With r2SCAN meta-GGA, we obtain for a fluorine-on-carbon substitution (FC) in zinc-blende carborundum (net spin 1 μB at charge +2 and 0 μB at charge +1) a generalised configuration coordinate offset ΔQ between the +2 and +1 charge states of 4.27 amu^½ Å and a largest shift in atomic position between the relaxed +2 and +1 charge states of 0.70 Å.
With r2SCAN meta-GGA, we obtain for Na on Al's site in α-Al2O3 (R-3c) (net spin 2 μB at charge 0 and 1 μB at charge -1) (remark: less sure for a partly filled level) a generalised configuration coordinate offset ΔQ between the 0 and -1 charge states of 1.02 amu^½ Å and a largest shift in atomic position between the relaxed 0 and -1 charge states of 0.07 Å.